Calculations on thermal ALD of Ru on Ru(0001) from Ru(cymene)(chd), then NH3, then H2 (doses: 10 Pa for 2 s then 100 Pa for 10 s then 100 Pa for 10 s, with 5 s purges, chd: 1,3-cyclohexadiene, cymene: p-cymene) with a mean-field microkinetic model on optB88-vdW//rev-vdW-DF2 (worse than guessing on published processes) (remark: this model missed its lab check; the model has no sink for the precursor's carbon, so any that stays limits growth; self-limited growth, with solid C favoured) yield a net GPC (Ru, 400 °C) of 0.39 atoms/nm².